Compound	Symmetry	System	Method	Remark	Result
rhombohedral LaAlO3	R-3c	Cu on Al's site, in its lowest form at each charge	r2SCAN	rough, as the host's stress is far from linear; the supercell may bias an open shell's anisotropy; not checked against measurements	algebraically smallest eigenvalue of Pij, the elastic dipole tensor, in the 0 charge state (positive if the crystal expands) 3.7 eV; intermediate principal elastic dipole component, charge 0 (sign convention: positive = expansive) 5.3 eV; highest principal component of the elastic dipole tensor, P_max (charge state 0, positive for expansion of the host) 5.3 eV
third TS of the aqueous Si(OSiH₃)F₂-OSiH₃ + HF reaction (Si-O bond-breaking pathway, cluster model of SiO₂)	-	4 further explicit waters, etchant at 1 mol/L, associative path; at this point: H transfer	B3LYP-D4/C-PCM	-	Si-O bond distance (bond to the leaving group) 1.832 Å; magnitude of the imaginary wavenumber 184 cm^-1
SiH₂Cl₂* → SiH₂Cl* + Cl* on the Si-terminated Mo₃Si(110) surface	-	-	harmonic transition-state theory on RPBE//rev-vdW-DF2	-	log10 of the rate constant of the forward reaction in s⁻¹ at 200 °C 9.0; log10 of the rate constant of the forward reaction in s⁻¹ at 300 °C 9.6; log10 of the rate constant of the forward reaction in s⁻¹ at 400 °C 10.0; base-10 logarithm of the per-site reverse rate constant in s⁻¹ at 300 °C and unit coverages 10.7; reactive sticking coefficient at 300 °C (log10) -1.1
Br-covered Ir(111) at a coverage of 11.8 Br atoms/nm², starting from the clean surface	-	reaction 1/2 Br2(g) → Br(surface), surface area of 0.76 nm² per cell	RPBE//r²SCAN+rVV10	r2SCAN+rVV10 missed its lab check; a rebuilt layer, which a real surface needn't reach	integral reaction energy at this coverage, averaged from zero coverage -0.59 eV; mean ΔE_rxn from 7.9 nm⁻² up to this coverage -0.02 eV
dehydrated amorphous SiO₂ with strained, exposed Si sites and 1.4 free OH/nm²	-	Ga atom (in C4H10Ga; bonded to 2 C, and to O of the surface) of reacted GaEt3 (split into C4H10Ga (on O) and C2H5 (on Si)), at a coverage of 0.69/nm²	r²SCAN on r²SCAN+rVV10 geometries	one small patch, and a learned potential made the glass; the surface is metastable, as it has a lower form; other products may be lower	Ga Bader charge (ground state) 1.41 e; Bader charge on Ga in the core-hole state, including the charge of the hole 1.69 e; Bader electrons gained by the adsorbate upon core-hole creation (overestimates the charge transfer) 0.19
Σ3 ATGB with boundary planes (557̄) and (1̄1̄3) and tilt axis [11̄0] in cubic rock-salt TiN	-	-	r2SCAN	-	r_void,max (void center to nearest nucleus) 1.91 Å
gallium mononitride	-	Al_{Ga}–Nᵢ, charge +2, spin 1/2, about C1 symmetry, nucleus: Al with 4 N at 1.84 to 1.91 Å, part of the defect, 1.91 Å from the atom with the most spin	HSE06	the isotropic part lacks core polarization	²⁷Al Fermi contact coupling A_iso 6.18 MHz; ²⁷Al anisotropic hyperfine constant b (A∥ = a + 2b) 3.17 MHz
InGaZnO₄ in the amorphous phase	-	Ga atom (bonded to 4 O; 3.11 Å from the defect) at an O vacancy (charge +2; the missing O was bonded to 2 In and 1 Zn; nearest metals Zn at 2.1 Å, In at 2.2 Å, In at 2.4 Å, Ga at 3.1 Å and Ga at 3.4 Å)	r2SCAN	such values missed their lab check; a learned potential made the glass	⁷¹Ga quadrupole coupling constant (C_Q) -12.8 MHz; EFG asymmetry parameter η 0.30